Computed values

## a-Si3N4 with 4.3 NH2/nm² and 4.3 NH/nm², reaction [CHO2]* + Mo(CO)6 → [CHO2]Mo(CO)5* + CO at a full inhibitor layer of HCOOH (bound by HCOOH + NH2* → CHO2* + NH3; 4.3 per nm²), less one molecule per cell,, 1.16 nm² cell
r2SCAN+rVV10 results
remark: one patch of a glass that a learned potential made; the slab has a lower form
reacting Mo-O distance at the transition state: 2.71 Å
reacting Mo-C distance at the transition state: 2.93 Å

## a-Al2O3 with a surface OH coverage of 7.2 per nm², reaction [C2H3O2]* + Mo(CO)6 → [C2H3O2]Mo(CO)5* + CO at a full inhibitor layer of acetic acid (bound by AcOH + OH* → C2H3O2* + H2O; 5.4 per nm²), 1.11 nm² cell
r2SCAN+rVV10 results
remark: one patch of a glass that a learned potential made; the reference layer relaxed to a lower form; the slab has a lower form
reacting Mo-O distance at the transition state: 2.80 Å
reacting Mo-C distance at the transition state: 3.00 Å

## a-SiO2 with a surface OH coverage of 4.1 per nm², reaction [C5H9O2]* + MoO2Cl2 → Cl* + [C5H9O2]MoO2Cl at a full inhibitor layer of pivalic acid (bound by tBuCOOH + OH* → C5H9O2* + H2O; 2.8 per nm²), less one molecule per cell,, 1.45 nm² cell
r2SCAN+rVV10 results
remark: one patch of a glass that a learned potential made; the slab has a lower form
reacting Mo-O distance at the transition state: 2.00 Å
reacting Cl-Si distance at the transition state: 2.19 Å
reacting Mo-Cl distance at the transition state: 2.69 Å
reacting O-Si distance at the transition state: 3.10 Å

## bare W(110), reaction [C2H3O2]* + MoCl5 → Cl* + [C2H3O2]MoCl4* at a full inhibitor layer of acetic acid (bound by AcOH → C2H3O2* + ½ H2; 7.4 per nm²), 1.48 nm² cell
r2SCAN+rVV10 results
reacting Mo-O distance at the transition state: 2.09 Å
reacting Mo-Cl distance at the transition state: 2.73 Å
reacting Cl-W distance at the transition state: 4.08 Å

## a-TiO2 with a surface OH coverage of 4.1 per nm², reaction MoCl5 → MoCl4* + Cl* at a full inhibitor layer of acetic acid (bound by AcOH + OH* → C2H3O2* + H2O; 4.1 per nm²), less one molecule per cell,, 1.46 nm² cell
r2SCAN+rVV10 results
remark: one patch of a glass that a learned potential made
reacting Mo-O distance at the transition state: 1.86 Å
reacting Cl-Ti distance at the transition state: 3.26 Å
reacting Mo-Cl distance at the transition state: 2.44 Å
reacting O-Ti distance at the transition state: 1.82 Å

## pristine Co(0001), reaction [C2H3O2]* + MoCl5 → Cl* + [C2H3O2]MoCl4* at a full inhibitor layer of acetic acid (bound by AcOH → C2H3O2* + ½ H2; 6.8 per nm²), 1.47 nm² cell
r2SCAN+rVV10 results
remark: an unconfirmed saddle
reacting Mo-O distance at the transition state: 2.26 Å
reacting Mo-Cl distance at the transition state: 2.45 Å
reacting Cl-Co distance at the transition state: 2.98 Å

## hydroxylated m-ZrO2(-111) slab carrying 4.5 bridging OH per nm², reaction MoCl5 → MoCl4* + Cl* at a full inhibitor layer of acetylacetone (enol) (bound by Hacac + OH* → C5H7O2* + H2O; 3.0 per nm²), less one molecule per cell,, 1.33 nm² cell
r2SCAN+rVV10 results
remark: an unconfirmed saddle; the reference layer relaxed to a lower form
reacting Mo-O distance at the transition state: 1.72 Å
reacting Cl-Zr distance at the transition state: 2.64 Å
reacting Mo-Cl distance at the transition state: 3.08 Å

## bare Ru(0001), reaction MoO2Cl2 → MoOCl2* + O* at a full inhibitor layer of acetic acid (bound by AcOH → C2H3O2* + ½ H2; 7.6 per nm²), less one molecule per cell,, 1.57 nm² cell
r2SCAN+rVV10 results
remark: an unconfirmed saddle
reacting Mo-O distance at the transition state: 2.74 Å
reacting Mo-Ru distance at the transition state: 3.44 Å
reacting O-Ru distance at the transition state: 2.02 Å

## amorphous Si2N2O substrate exposing 1.7 NH2, 3.4 OH and 3.4 NH sites per square nanometer, reaction O-H* + MoO2Cl2 → O-MoO2Cl* + HCl at a full inhibitor layer of (dimethylamino)trimethylsilane (bound by SiMe3(NMe2) + H* → SiC3H9* + C2H7N; 2.5 per nm²), 1.18 nm² cell
r2SCAN+rVV10 results
remark: one patch of a glass that a learned potential made; the slab has a lower form
reacting Mo-O distance at the transition state: 2.04 Å
reacting O-H distance at the transition state: 1.35 Å
reacting Mo-Cl distance at the transition state: 2.89 Å
reacting H-Cl distance at the transition state: 1.43 Å